First-principles data

monoclinic indium gallium aluminum arsenide InGaAl4As6 in Cm, neutral point defect V(As) (site 6 of 6), periodic cell with 36 atoms by r2SCAN -> average outward displacement of the defect's nearest neighbors -0.200 angstrom, max. displacement of host atoms 0.909 angstrom
NdIrSi3 in I4mm, neutral Nd vacancy, 25-atom cell by PBEsol -> average outward displacement of the defect's nearest neighbors -0.031 angstrom, max. displacement of host atoms 0.072 angstrom